Q: What does r2SCAN+rVV10 give for Na3TbEr2Te6 (sodium terbium erbium telluride) (C2/m)?
A: The heat of formation is -1.56 eV per atom.

Q: What does r2SCAN give for intermetallic ScNiPdGa (F-43m)?
A: The heat of formation is -0.69 eV per atom.

Task: estimate the r2SCAN result for intermetallic Ca4Au (Pm-3m).
Answer: heat of formation -0.34 eV per atom

Task: estimate the r2SCAN+rVV10 result for BaGeP2 (I-42d).
Answer: heat of formation -0.72 eV per atom

Q: What does r2SCAN give for ZnInP (zinc indium phosphide) (R-3m)?
A: The heat of formation is -0.15 eV per atom.

Q: What does r2SCAN give for cubic double perovskite Ba2DyOsO6?
A: The heat of formation is -2.79 eV per atom.

Task: estimate the r2SCAN result for Ni11As8 (nickel arsenide) (P41212).
Answer: heat of formation -0.31 eV per atom

Q: What does r2SCAN give for Ba6AgIn (I4/mmm)?
A: The heat of formation is -0.23 eV per atom.

Q: What does r2SCAN+rVV10 give for Ca3OTe2 (C2/c)?
A: The heat of formation is -2.32 eV per atom.

Task: estimate the r2SCAN+rVV10 result for Ba2Au2BiSb (barium gold bismuth antimonide) (P-6m2).
Answer: heat of formation -0.98 eV per atom

Task: estimate the r2SCAN+rVV10 result for Y4BiAs2Se (P2/m).
Answer: heat of formation -1.73 eV per atom

Task: estimate the r2SCAN result for Pd2CuGe4 (palladium copper germanide) (R-3m).
Answer: heat of formation -0.10 eV per atom

Q: What does r2SCAN give for Mg2Ag3Al (Cmcm)?
A: The heat of formation is -0.10 eV per atom.

Task: estimate the r2SCAN result for Ca4Ce3PuN8 (calcium cerium plutonium nitride) (R-3m).
Answer: heat of formation -1.50 eV per atom

Task: estimate the r2SCAN+U result for ferrous pseudobrookite (FeTi2O5).
Answer: heat of formation -2.86 eV per atom

Q: What does r2SCAN give for Cu2Cr3NbS8 (copper chromium niobium sulfide) (Pmna)?
A: The heat of formation is -0.95 eV per atom.

Q: What does r2SCAN+U+rVV10 give for C10H16CoO10 (P-1)?
A: The heat of formation is -0.69 eV per atom.

Q: What does r2SCAN give for intermetallic ZrGa3 (I4/mmm)?
A: The heat of formation is -0.51 eV per atom.

Q: What does r2SCAN give for Y2CuGe3 (Fmmm)?
A: The heat of formation is -0.73 eV per atom.

Q: What does r2SCAN give for La2Pt6BSb (Cm)?
A: The heat of formation is -0.91 eV per atom.

Task: estimate the r2SCAN result for Sc4Nb2N3S3 (C2/c).
Answer: heat of formation -1.83 eV per atom

Q: What does r2SCAN give for HfTiN2 (P4/mmm)?
A: The heat of formation is -1.89 eV per atom.

Q: What does r2SCAN give for intermetallic Ni2RhPd (P4/mmm)?
A: The heat of formation is 0.02 eV per atom.

Task: estimate the r2SCAN result for intermetallic FeNiPt3 (C2/c).
Answer: heat of formation -0.23 eV per atom

Q: What does r2SCAN give for intermetallic CaYAuZn (F-43m)?
A: The heat of formation is -0.58 eV per atom.

Q: What does r2SCAN give for intermetallic SrPd2Ga2 (P4/nmm)?
A: The heat of formation is -0.75 eV per atom.

Task: estimate the r2SCAN result for intermetallic CoPd12Cu3 (P4/mmm).
Answer: heat of formation -0.04 eV per atom

Task: estimate the r2SCAN result for intermetallic FeCo6Ga3 (P21/m).
Answer: heat of formation -0.15 eV per atom

Q: What does r2SCAN give for BaRh5As3 (barium rhodium arsenide) (Cmcm)?
A: The heat of formation is -0.68 eV per atom.

Task: estimate the r2SCAN+rVV10 result for Na2Cu2NpTe4 (P-1).
Answer: heat of formation -0.80 eV per atom

Task: estimate the r2SCAN+rVV10 result for CsKAu4P2 (cesium potassium gold phosphide) (I-4m2).
Answer: heat of formation -0.38 eV per atom

Task: estimate the r2SCAN+rVV10 result for C16H17BrO4 (P21).
Answer: heat of formation -0.23 eV per atom